{"compound": "Ta4Pt5Zn", "space_group": "P4/mmm", "system": "(101) surface, 11.1 Å film", "method": "GAM", "remark": "doubtful: it includes the strain energy of another functional's geometry", "surface energy per unit area [J/m²]": 2.65}
{"compound": "Y6PdBi2", "space_group": "P-62m", "system": "(10-10) surface, 7.2 Å film", "method": "PET-MAD-S 1.6 (machine-learned potential)", "surface energy per unit area [J/m²]": 0.93}
{"compound": "tetragonal Sc5RhAu4 (110) surface", "space_group": "P4/mmm", "system": "film thickness 4.7 Å", "method": "DFT (r2SCAN)", "surface energy per unit area [J/m²]": 1.22}
{"compound": "orthorhombic FeZn2 (110) surface", "space_group": "Cmcm", "system": "film thickness 10.2 Å", "method": "DFT (r2SCAN)", "surface energy per unit area [J/m²]": 1.53}
{"compound": "hexagonal V4ZnGeC2 (11-20) surface", "space_group": "P-6m2", "system": "film thickness 5.9 Å", "method": "DFT (LDA)", "remark": "doubtful: it includes the strain energy of another functional's geometry", "surface energy per unit area [J/m²]": 3.12}
{"compound": "tetragonal Mg4Pd5Cu (101) surface", "space_group": "P4/mmm", "system": "film thickness 12.3 Å", "method": "optB88-vdW", "remark": "doubtful: it includes the strain energy of another functional's geometry", "surface energy per unit area [J/m²]": 1.68}
{"compound": "hexagonal Cu11Al (10-10) surface", "space_group": "P-62m", "system": "film thickness 3.8 Å", "method": "BEEF-vdW", "remark": "doubtful: it includes the strain energy of another functional's geometry", "surface energy per unit area [J/m²]": 1.47}
{"compound": "tetragonal AgHg2AlSe4 (100) surface", "space_group": "I-42m", "system": "film thickness 6.0 Å", "method": "DFT (PBEsol)", "surface energy per unit area [J/m²]": 0.35}